First-principles data

compound; space group; method; remark; result
K2UTe3O12; R-3m; DFT-r2SCAN; -; "average volume of potassium atoms by Bader partitioning 24.4 Å3; average volume of uranium atoms by Bader partitioning 15.7 Å3; average volume of tellurium atoms by Bader partitioning 9.1 Å3; average volume of oxygen atoms by Bader partitioning 16.3 Å3"
NaSn2SbCl8; P2/m; r²SCAN+SOC; -; r2SCAN band gap with spin-orbit coupling 2.04 eV
Cu2PtSn; Pmmn; DFT-r2SCAN; -; "C_abs/V of a small sphere in water (400–700 nm) 20 μm²/μm³; C_abs/V of a small sphere in water (700–1350 nm) 4.9 μm²/μm³"
Y3PtAl3Ge2; P-62m; DFT-r2SCAN; -; mean atomic volume 19.8 Å3/atom
InCr2Te4; Fd-3m; DFT-HSE06; -; computed E_gap 0.00 eV
Y6As3PS2; C2/m; DFT-r2SCAN; -; "average volume of yttrium atoms by Bader partitioning 15.4 Å3; average volume of arsenic atoms by Bader partitioning 32.5 Å3; average volume of phosphorus atoms by Bader partitioning 31.2 Å3; average volume of sulfur atoms by Bader partitioning 28.8 Å3"
V2Zn3; I4/mmm; r²SCAN+SOC; -; "V orbital magnetic moment (spin quantization axis along [110]) -0.026 μ_B; m_L(V) with spins along the c direction -0.022 μ_B"
Ba2HfP2N6; R-3m; DFT-r2SCAN; -; "energy above hull (E_hull) 96 meV per atom; cohesive energy per atom 5.38 eV per atom; density 6.03 g/cm^3; formation enthalpy with spin-orbit coupling -1.204 eV per atom"
VFe2Co; P4/mmm; DFT-r2SCAN; -; "modulus of rigidity (G) 89.6 GPa; Young's modulus E 227 GPa; Poisson's ratio σ 0.26; density 7.68 g/cm^3; bulk modulus −V(∂P/∂V) 160 GPa; universal anisotropy index A^U 0.40"
MnFeCrO4; P4122; DFT-HSE06; -; computed E_gap 2.68 eV
2H delafossite YCuO2; -; DFT-r2SCAN; -; "effective mass of electrons in the (001) plane 0.78 m₀; electron m* (∥ c) 0.94 m₀"
ZrAsSe; P4/nmm; DFT-r2SCAN; -; "average volume of zirconium atoms by Bader partitioning 13.8 Å3; average volume of arsenic atoms by Bader partitioning 20.0 Å3; average volume of selenium atoms by Bader partitioning 25.8 Å3"
LiAl2SbO6; R3; DFT-HSE06; -; "computed minimum vertical gap between the valence and conduction bands 5.17 eV; computed fundamental gap including spin–orbit effects 5.11 eV; computed direct band gap with SOC 5.16 eV"
SrMo2O4(AsO4)2; P21/c; DFT-r2SCAN; -; "modulus of rigidity (G) 33.3 GPa; Young's modulus E 84.3 GPa; Poisson's ratio σ 0.27; density 4.33 g/cm^3; bulk modulus −V(∂P/∂V) 55.1 GPa; universal anisotropy index A^U 1.1"
Ba12As5N2; C2/m; r²SCAN+rVV10; -; "average volume of barium atoms by Bader partitioning 35.4 Å3; average volume of arsenic atoms by Bader partitioning 50.6 Å3; average volume of nitrogen atoms by Bader partitioning 21.6 Å3"
Na2ZnMn2O6; C2/m; DFT-HSE06; -; computed minimum vertical gap between the valence and conduction bands 3.49 eV
BaAg3In4; P4/mmm; DFT-r2SCAN; -; "average volume of barium atoms by Bader partitioning 28.5 Å3; average volume of silver atoms by Bader partitioning 25.2 Å3; average volume of indium atoms by Bader partitioning 25.5 Å3"
La4Cu2Ag5; P2/m; DFT-r2SCAN; -; bulk modulus B 59 GPa
Pd4Ag; Immm; DFT-r2SCAN; -; DOS at the Fermi level 1.18 per eV per atom
Ni6Zn2Al; P-62m; DFT-r2SCAN; -; "Ni 3d partial density of states at the Fermi level per eV per Ni atom 0.67; Zn 3d partial density of states at the Fermi level per eV per Zn atom 0.013; Al 3p partial density of states at the Fermi level per eV per Al atom 0.20"
Mg12In3Bi; P4/mmm; DFT-r2SCAN; -; "L* (CIELAB colour) 91; redness (a*) 1; b* coordinate in CIELAB colour space 0.00; chroma C* 1"
K2HgSe2; C2/m; r²SCAN+rVV10; -; formation energy -0.97 eV per atom
GeAsS; Pnna; r²SCAN+rVV10; -; electron band mass 0.52 m₀
Ti3CrPt12; P4/mmm; DFT-r2SCAN; metallic, and in good metals electrons carry most of the heat; "Pugh ratio (K/G) 2.26; compressional wave velocity 4.75 km/s; transverse wave speed c_T 2.51 km/s; mean sound speed 2.80 km/s; characteristic Debye temperature Θ 338 K; minimal lattice thermal conductivity (k_min) 0.89 W m-1 K-1"
FrNi2Te3; P-3m1; r²SCAN+rVV10; -; "mean net atomic charge of Fr from Bader analysis 0.76 e; mean net atomic charge of Ni from Bader analysis 0.07 e; mean net atomic charge of Te from Bader analysis -0.30 e"
W2MoSe2S4; P3m1; r²SCAN+rVV10; -; energy separation between the two highest valence bands 0.17 eV
Zr3Ir2CuZnAl2; Amm2; DFT-r2SCAN; -; "average volume of zirconium atoms by Bader partitioning 13.5 Å3; average volume of iridium atoms by Bader partitioning 27.3 Å3; average volume of copper atoms by Bader partitioning 21.5 Å3; average volume of zinc atoms by Bader partitioning 15.4 Å3; average volume of aluminum atoms by Bader partitioning 10.1 Å3"
Y2PdN2; I4/mmm; DFT-r2SCAN; -; DOS at the Fermi level 0.011 per eV per atom
BeP; C2/m; DFT-r2SCAN; -; "EFG tensor eigenvalue V_zz for Be 0.14 ×10²¹ V/m²; asymmetry parameter of the electric field gradient at Be 0.62; absolute value of eQV_zz/h at the beryllium nucleus 0.179 MHz; highest NQR transition frequency for Be 0.095 MHz; EFG tensor eigenvalue V_zz for P 8.96 ×10²¹ V/m²; asymmetry parameter of the electric field gradient at P 0.02"
Mg3Pd2Ga9; Immm; DFT-r2SCAN; -; "L* (CIELAB colour) 85; redness (a*) 1; b* coordinate in CIELAB colour space -1; chroma C* 2"
Eu3OsO7; Cmcm; DFT-r2SCAN; -; DOS at the Fermi level 0.67 per eV per atom
La2Ni2Te; P-6m2; r²SCAN+rVV10; -; "plasma frequency 2.20 eV; rms Fermi velocity ⟨v_F²⟩^(1/2) 2.26 ×10⁵ m/s; bulk resistivity × electron mean free path 24.6 ×10⁻¹⁶ Ω m²; minimum plasma frequency 1.27 eV; max. plasma freq. 2.54 eV; ρλ along the most favorable axis 19.1 ×10⁻¹⁶ Ω m²"